NaSrCdInS4 (P2/m, monoclinic) was studied in r2SCAN+rVV10, where its atomic volume equals 22 A^3/atom.
Mg5Bi2Te2 (P-3m1, trigonal) was studied in r2SCAN+rVV10, where its atomic volume equals 30 A^3/atom.
Within r2SCAN, Al2Nb6O11 (P-3m1, trigonal) is found to have an atomic volume of 12 A^3/atom.
Within r2SCAN, MoAs2S (P-1, triclinic) is found to have an atomic volume of 21 A^3/atom.